DFT results

crystal, space group, system, theory, remark, electron affinity [eV], lab value
rhodium aluminum sulfide RhAl3S6, R-3, "(11-20) facet, 6.0 Å thick", r²SCAN+D3(BJ)-ATM, -, 5.57, -
Hf2SnS5Se, Cm, "sheet, number of layers: 1", rVV10, doubtful, 5.68, -
(0 0 1) pyrite-type iron ditelluride surface, -, 15.4 Å thick, DFT (PBEsol), -, 4.63, -
(1 1 0) Sr2CdPAs surface, Cmc21, 12.6 Å thick, r²SCAN+D4, -, 1.95, -
(11-20) CaZnPH surface, P63mc, 6.0 Å thick, HISS, -, 2.79, -
RbNa2NiO2, I4/mmm, "(100) surface, 6.9 Å film", HISS, doubtful: this k-mesh is coarse for a metal, 1.51, -
gallium aluminum nitride Ga2AlN3, C2221, "(1 1 0) facet, 12.7 Å thick", r²SCAN+D3(BJ)-ATM+SOC, -, 5.55, -
CdSe (cadmium selenide), P42/mnm, "(0 0 1) facet, 4.3 Å thick", N12, -, 3.34, "CdSe (wurtzite, P63mc): electron affinity = 4.95 eV (300 K)"
palladium zinc oxide Pd3Zn2O8, C2/m, "(1 0 0) facet, 9.4 Å thick", rMS-RPBEl, -, 4.72, -
barium molybdenum fluoride BaMo2F8, Immm, "(0 1 0) facet, 8.3 Å thick", DFT (r2SCAN), not the ground state, 3.42, -
sodium lead iridium hydride NaPbIrH6, F-43m, "(1 1 0) facet, 10.4 Å thick", DFT (PBEsol), -, 2.77, -
thallium zirconium bromide Tl2ZrBr6, C2/m, "(1 1 0) facet, 11.9 Å thick", LAK, "doubtful: the cells may differ in a second way, such as a distortion that only some of them made, so their differences needn't come from the stated change", 3.96, -